Simulation summary

## Zr2TaSi2 [No. 127]
r2SCAN with the coupling to phonons results
Sommerfeld coefficient γ in r2SCAN: 4.66 mJ/(mol K²)